Simulation summary

Task: estimate the DD-r²SCAN result for substitutional Os on the Hf site (Os_{Hf}) in baddeleyite-type hafnium oxide (net spin 2 μB at charge +2 and 3 μB at charge +1) (remark: a lower electronic state was found; such values missed their lab check).
Answer: structural relaxation energy of the q = +2 state from the atomic positions of the q = +1 state 1.38 eV, mean number of phonons emitted (Huang–Rhys factor) on relaxing in charge state +2 from the charge +1 geometry 37, effective mode energy in charge state +2, one-dimensional +2/+1 configuration coordinate 32 meV, structural relaxation energy of the q = +1 state from the atomic positions of the q = +2 state 1.78 eV, mean number of phonons emitted (Huang–Rhys factor) on relaxing in charge state +1 from the charge +2 geometry 70 and effective mode energy in charge state +1, one-dimensional +2/+1 configuration coordinate 22 meV